Calculated properties

Calculations on RbVCl3 in P63/mmc with LDA yield a minimum optical phonon frequency ω_min at the Γ point (imaginary modes negative) of 56.22 cm-1.
Calculations on AlScN2 in P3m1 (pressure: 16 GPa) with PBE (remark: doubtful) yield a minimum optical phonon frequency ω_min at the Γ point (imaginary modes negative) of 107.8 cm-1.
Calculations on SiGe in R3m with r2SCAN yield a minimum optical phonon frequency ω_min at the Γ point (imaginary modes negative) of 97.01 cm-1.
Calculations on TaTiSi2 in Cmmm (+1.6% biaxial strain in the (010) plane) with PBE yield a minimum optical phonon frequency ω_min at the Γ point (imaginary modes negative) of 43.13 cm-1.
Calculations on rock-salt YN ([110] axis strained uniaxially by +0.8%) with PET-OMat-S+D3(BJ) (machine-learned potential) yield a minimum optical phonon frequency ω_min at the Γ point (imaginary modes negative) of 174.8 cm-1.
Calculations on cubic LuH2 with PBE yield a minimum optical phonon frequency ω_min at the Γ point (imaginary modes negative) of 957.9 cm-1.
With MACE-MPA-0+D3(BJ) (machine-learned potential), we obtain for GaInS2 in P3m1 a minimum optical phonon frequency ω_min at the Γ point (imaginary modes negative) of 22.99 cm-1.
Calculations on SnHf2GeO8 in Immm (pressure: 5 GPa) with MACE-MPA-0 (machine-learned potential) yield a minimum optical phonon frequency ω_min at the Γ point (imaginary modes negative) of 54.70 cm-1.